DFT results

Within PBEsol, Pt2AuSn4 in R-3m is found to have a mean atomic volume of 21.7 Å³/atom. Within PBEsol+D3(BJ), a neutral Au vacancy (VAu) in AuCu3 in P63/mmc (24-atom cell, Au-rich) (remark: doubtful: it includes the strain energy of another functional's geometry) is found to have an E_form of 2.44 eV.